First-principles data

## H2 adsorbed on the (010) surface of NiSi with mixed Ni/Si termination (lattice parameters b < a < c)
rev-vdW-DF2 results
shortest H-Ni distance (adsorbate H, surface Ni): 1.72 angstrom
intra-adsorbate H–H bond length: 0.82 angstrom

## Me3In adsorbed on clean Ni(111), undissociated, 1.20 molecules/nm²
r²SCAN+rVV10 results
remark: at best metastable, as a reacted form is lower in r2SCAN+rVV10
shortest adsorbate–surface H–Ni distance: 2.02 angstrom
largest In-C bond length change upon adsorption: 0.024 angstrom
largest C-H bond length change upon adsorption: 0.017 angstrom

## HBr on an initially clean (110) surface of NiAl, undissociated, 1.08 molecules/nm²
r²SCAN+rVV10 results
remark: at best metastable, as a reacted form is lower in r2SCAN+rVV10
shortest adsorbate–surface H–Ni distance: 2.12 angstrom
largest Br-H bond length change upon adsorption: 0.056 angstrom

## atomic H adsorbed on Ni-terminated δ-Ni2Si(100) (axes b < a < c)
rev-vdW-DF2 results
shortest H-Ni distance (adsorbate H, surface Ni): 1.64 angstrom